Simulation summary

- Ba4Pd4LiAg3Zn4 (R3m): PET-OMat-S (machine-learned potential) bulk modulus K 41 GPa
- Ti2NbGe (P21/m): BEEF-vdW (remark: doubtful: it includes the strain energy of another functional's geometry) enthalpy of mixing ΔH_mix from the Cmcm end members Ti3Ge and Nb3Ge 10.14 meV/atom
- (100)-oriented AgTeI surface (C2/m, no. 12), film thickness 10.9 Å: TM (remark: doubtful: it includes the strain energy of another functional's geometry) surface energy σ 0.19 J/m^2
- ScAgGa (P-6m2), Pd substituting for Ag, 25% Pd: DFT (r2SCAN) lattice parameter a 4.443 Å, length of lattice vector c 3.181 Å, mean dopant–neighbour distance over the 3 closest atoms 2.534 Å, change in average atomic volume -1.671 %